DFT results

compound & symmetry & case & functional & remark & result & experiment \\
\hline
MnCo$_{2}$Ga$_{3}$ & No. 123 & at 8 GPa & DFT-PBEsol & - & volume change -4.045 % & - \\
V$_{2}$MoS$_{6}$ & No. 2 & - & PBEsol+DMFT & - & calculated electronic band gap 0.00 eV & - \\
Sc2WMo & P4mm & - & SCAN & - & mean density of states in a window of roughly ±0.2 eV centred on E$_{F}$ 0.695 states/eV per atom; average band velocity magnitude at E$_{F}$ 3.497 10⁵ m/s & - \\
Ga3Al5PAs7 & Pm & -1.6% uniaxial strain along [001] & PET-OMAD-S (machine-learned potential) & - & energy relative to the unstrained structure 2.021 meV per atom; tension-positive uniaxial stress -1.809 GPa & - \\
Al$_{2}$SSe$_{2}$ & No. 109 & - & DFT-PBEsol & - & stiffness matrix element C13 9.38 GPa; stiffness matrix element C33 44.69 GPa; stiffness matrix element C44 17.51 GPa; isotropic Poisson ratio (VRH) 0.301; aggregate compressional wave velocity V$_{P}$ 3.842 km s⁻¹; S-wave velocity of the polycrystalline material 2.048 km s⁻¹ & - \\
C18H10Te4 & P-1 & at 1.5 GPa & rVV10 & without LO-TO splitting & top zone-centre optical mode 3151 cm⁻¹ & - \\
Ir$_{2}$Cu$_{3}$Al$_{3}$ & No. 156 & - & DFT (LDA) & - & mean density of states in a window of roughly ±0.2 eV centred on E$_{F}$ 0.327 states/eV per atom & - \\
Sn$_{2}$Cd$_{3}$S$_{3}$Se$_{2}$ & No. 44 & - & MACE-MPA-0 (machine-learned potential) & - & V/N 30.8 Å^3/atom & - \\
Ti$_{3}$Co$_{2}$NiSi$_{3}$ & No. 156 & - & DFT-r2SCAN & - & mean density of states in a window of roughly ±0.2 eV centred on E$_{F}$ 0.591 states/eV per atom & - \\
Ru$_{2}$CuNiAl$_{4}$ & No. 99 & - & DFT-HSE06 & - & calculated electronic band gap 0.00 eV & - \\
AlPd$_{6}$Te & No. 123 & - & PET-OMat-S (machine-learned potential) & - & V/N 15.9 Å^3/atom & - \\
Pd$_{7}$Ge & No. 225 & - & PET-OMat-S (machine-learned potential) & without LO-TO splitting & top zone-centre optical mode 227 cm⁻¹ & - \\
Mg$_{2}$PbCl$_{6}$ & No. 162 & - & DFT-r2SCAN & - & V/N 25.1 Å^3/atom & - \\
CsTlRuH$_{6}$ & No. 216 & - & PBEsol+DMFT & - & largest screened d-shell local moment in the paramagnetic phase 0.774 μB; instantaneous d-shell moment (maximum over sites) 1.536 μB; quasiparticle mass enhancement factor m*/m$_{b}$ 2.300 & - \\
Ag2Cu2Zn & R-3m & - & DFT-r2SCAN & - & V/N 14.4 Å^3/atom & - \\
Hf$_{2}$SnV$_{2}$Te$_{10}$ & No. 164 & - & PBEsol+DMFT & - & largest screened d-shell local moment in the paramagnetic phase 2.527 μB; instantaneous d-shell moment (maximum over sites) 2.949 μB & - \\
ordered Ga$_{0.6}$Al$_{0.4}$P$_{0.8}$Sb$_{0.2}$ & No. 160 & - & GFN1-xTB (tight binding) & - & V/N 23.1 Å^3/atom & - \\
USb & No. 225 & - & MS0 & - & heat of formation 0.12 eV/atom & formation enthalpy -138.5 kJ/mol (298.15 K, direct reaction calorimetry) \\
ordered Ge$_{0.9}$Si$_{0.1}$ & No. 82 & - & M06-2X & - & calculated direct gap E$_{g}$,dir 3.451 eV & - \\
Co$_{2}$NiGa & No. 123 & spins up-up-down-down & DFT-PBEsol & - & magnetization M 0.00 μ_B/atom & - \\
Zn2V3MnO8 & R-3m & +1.5% biaxial strain in the (0001) plane & DFT-PBEsol & - & strain component in the direction normal to (0001) -1.260 % & - \\
La$_{2}$Ru$_{3}$CoAl$_{4}$ & No. 115 & - & DFT-r2SCAN & - & heat of formation -0.44 eV/atom & - \\
SnZrO$_{3}$ & No. 38 & -0.5% biaxial strain in the (010) plane & DFT-HSE06 & - & calculated electronic band gap 2.89 eV & - \\
NiPbH6 & R-3m & +2.4% biaxial strain in the (10-10) plane & DFT-PBEsol & - & energy relative to the unstrained structure 2.475 meV per atom; mean in-plane stress (negative in compression) 1.969 GPa & - \\